Task: estimate the CAM-B3LYP result for Ag4Ge2S4TeSe (Cm).
Answer: theoretical bandgap 4.2 eV

Q: What does PBEsol+DMFT give for the (010) surface of Sr2FeNbO6 (P21/c) (8.3 Å film) (remark: not the ground state)?
A: The theoretical bandgap is 2.3 eV.
Experiment gives bulk Sr2FeNbO6 (cubic double perovskite, Fm-3m) a band gap of 2.06 eV.

Task: estimate the HISS result for the (100) face of VMo4 (C2/m) (t_film = 18.9 Å).
Answer: theoretical bandgap 0.0 eV

Q: What does PBEsol give for the (001) surface of V6W5Mo (Immm) (6.4 Å film)?
A: The theoretical bandgap is 0.0 eV.